Calculated properties

KLa2CuTeS3 [Cmcm, No. 63] (element: Cu) was studied in PBEsol, harmonic, where its PBEsol rms displacement of Cu along one axis at 298 K equals 0.142 Å.
Within PBEsol, harmonic, CsAc2CuSe3S [Cmcm] (element: Cu) is found to have a PBEsol rms displacement of Cu along one axis at 298 K of 0.155 Å.